Relaxed structures from a DFT study of the etch step (*O)2SiF(OH) + HF(g) + HF(g) → (*O)2SiF2 + HF(g) + H2O(g) (HF replacing OH, with a second HF as the proton's relay) on α-quartz SiO2(0001) with 9.7 geminal silanols per nm²

They can include metastable forms, forms that only their symmetry keeps from distorting, and reference structures, such as a clean host or a free molecule. Many lattices were held, and may come from another functional. Learned potentials proposed many of the starting structures, and made any amorphous part.

A slab (3 F, 29 H, 83 O and 35 Si atoms), relaxed in r2SCAN+rVV10 with the first 56 atoms held:
150
Lattice="12.8783 0 0 -6.4392 11.153 0 0 0 25" pbc="T T F"
O 4.898 0.035 6
H 0.004 0.703 6.009
O 0.299 1.628 6
H 8.283 2.296 6.009
O 8.578 3.221 6
H 3.683 3.89 6.009
O 3.978 4.815 6
H -0.916 5.483 6.009
O -0.621 6.408 6
H 7.363 7.076 6.009
O 7.658 8.001 6
H 2.764 8.669 6.009
O 3.058 9.595 6
H -1.836 10.263 6.009
H 6.634 0.006 6.192
H 2.035 1.599 6.192
H 10.314 3.192 6.192
H 5.714 4.786 6.192
H 1.115 6.379 6.192
H -3.484 7.972 6.192
H 4.794 9.565 6.192
O 7.541 0.274 6.441
O 2.942 1.867 6.441
O -1.658 3.46 6.441
O 6.621 5.053 6.441
O 2.022 6.647 6.441
O -2.578 8.24 6.441
O 5.701 9.833 6.441
Si 4.106 0.968 7.098
Si -0.493 2.562 7.098
Si 7.786 4.155 7.098
Si 3.187 5.748 7.098
Si -1.413 7.341 7.098
Si 6.866 8.935 7.098
Si 2.267 10.528 7.098
O 9.677 0.513 7.697
O 5.077 2.107 7.697
O 0.478 3.7 7.697
O 8.757 5.293 7.697
O 4.157 6.887 7.697
O -0.442 8.48 7.697
O -5.042 10.073 7.697
O -0.869 1.538 8.291
O 7.41 3.131 8.291
O 2.81 4.724 8.291
O -1.789 6.317 8.291
O 6.49 7.911 8.291
O 1.891 9.504 8.291
O -2.709 11.097 8.291
Si 10.744 0.739 8.89
Si 6.144 2.333 8.89
Si 1.545 3.926 8.89
Si -3.054 5.519 8.89
Si 5.225 7.113 8.89
Si 0.625 8.706 8.89
Si -3.974 10.299 8.89
O 6.629 0.909 9.47
O 2.032 2.521 9.516
O 10.3 4.102 9.492
O 5.691 5.687 9.476
O 1.096 7.286 9.482
O -3.498 8.884 9.495
O 4.803 10.469 9.459
O 10.061 1.566 10.092
O 5.464 3.156 10.1
O 0.85 4.77 10.088
O 9.151 6.366 10.099
O 4.531 7.942 10.087
O -0.061 9.535 10.094
O -4.652 11.137 10.094
Si 1.741 1.472 10.715
Si 10.014 3.06 10.696
Si 5.412 4.656 10.688
Si 0.823 6.262 10.701
Si -3.771 7.858 10.713
Si 4.482 9.445 10.665
Si -0.108 11.036 10.682
O 4.865 0.108 11.317
O 8.541 3.261 11.329
O 3.013 9.695 11.277
O 0.273 1.677 11.356
O 3.953 4.845 11.353
O -0.61 6.507 11.41
O 7.657 8.087 11.395
O 7.436 0.111 11.837
O -1.739 3.284 11.836
O 6.553 4.904 11.805
O 1.974 6.495 11.812
O -2.636 8.105 11.846
O 5.59 9.66 11.82
O 2.855 1.669 11.879
Si 2.336 10.598 12.437
Si 4.169 0.963 12.498
Si -0.44 2.585 12.491
Si 7.847 4.197 12.45
Si 3.259 5.785 12.474
Si -1.335 7.43 12.526
Si 6.881 8.989 12.494
O 9.81 0.571 12.934
O 8.942 5.276 12.94
O 0.625 3.686 12.998
O 4.347 6.857 12.979
O -4.992 10.136 13.033
O 5.216 2.032 13.085
O -0.307 8.53 13.104
O 1.974 9.684 13.716
O -2.692 11.143 13.727
O -0.873 1.725 13.786
O 7.398 3.368 13.755
O 2.796 4.952 13.777
O -1.816 6.572 13.812
O 6.467 8.137 13.798
Si 10.718 0.857 14.259
Si 6.195 2.442 14.314
Si 1.545 4.061 14.278
Si -3.062 5.641 14.253
Si 5.241 7.202 14.29
Si 0.743 8.828 14.31
Si -4.008 10.406 14.265
O 4.897 10.705 14.949
O 7.018 1.23 14.993
O 2.294 2.827 15.01
O -2.344 4.413 15.011
O 6.037 5.958 14.96
O 1.441 7.521 14.959
H 1.007 6.658 15.139
H -3.878 8.145 15.067
O -3.547 9.094 15.112
H 4.458 9.861 15.15
O 9.828 1.819 15.244
H 10.155 3.513 15.151
H 5.639 5.088 15.187
H 7.885 6.309 15.207
O 8.835 6.559 15.204
F 1.693 0.191 15.311
H 6.64 0.367 15.264
H 8.871 1.615 15.272
O 5.328 3.38 15.335
H -0.339 4.779 15.269
O 0.618 4.967 15.28
H 3.338 7.801 15.299
O 4.289 8.021 15.329
H 1.836 2.051 15.354
O 0.051 9.792 15.425
H 4.415 3.096 15.505
H -0.629 9.479 16.043
H -2.747 9.283 16.256
F 4.379 0.894 16.594
H 4.365 0.005 16.905
F -2.108 9.503 17.003
